Calculated properties

EAM (force field) gives PtNi$_{2}$ (P$\bar{3}$m1) an average volume per atom of 12.0 A^3/atom.

rigid-ion Morse (force field) gives Sr2TiSnO6 (I4/m) (-1.2% biaxial strain in the (001) plane) an average volume per atom of 12.6 A^3/atom.